First-principles data

## Li4ScMgBi3 (space group R3m)
r²SCAN+rVV10 results
density ρ: 5.96 g/cm^3
signed distance to the hull of all other phases (positive above): 34 meV atom⁻¹
atomization energy per atom: 2.85 eV per atom

## hexagonal antiperovskite LiBa$_{3}$N
r²SCAN+rVV10 results
density ρ: 3.59 g/cm^3
atomization energy per atom: 3.02 eV per atom
total density of states (TDOS) at E$_{F}$: 0.60 per eV per atom